First-principles data

## RbKCdO₂ [I4mm]
mBEEF results
calculated band gap E_g: 2.15 eV

## VSTe [I2₁2₁2₁]
MACE-MPA-0 (machine-learned potential) results
mean atomic volume: 28.9 Å³ per atom